DFT results

At the DD-PBE0 on HSE06 geometries level, Rh_Si in zinc-blende silicon carbide (3C polytype, charge 0, spin 1/2, about C3v symmetry, nucleus: Si with 4 C at 1.86 to 1.89 Å, 3.1 Å from the atom with the most spin, mean of 3 alike) (remark: the isotropic part lacks core polarization) shows an isotropic HFCC of ²⁹Si of 10.9 MHz and an anisotropic ²⁹Si hyperfine constant b (A∥ = a + 2b) of -0.32 MHz.

At the PBEsol on HSE06 geometries level, a nearest-neighbor Se_Si–Zn_Si pair in diamond cubic silicon (charge +1, spin 1/2, about Cs symmetry, nucleus: Si with 4 Si at 2.35 to 2.37 Å, 2.35 Å from the atom with the most spin, mean of 2 alike) (remark: probably depends on the cell's size; the isotropic part lacks core polarization) shows an isotropic HFCC of ²⁹Si of -4.81 MHz and an anisotropic ²⁹Si hyperfine constant b (A∥ = a + 2b) of -3.81 MHz.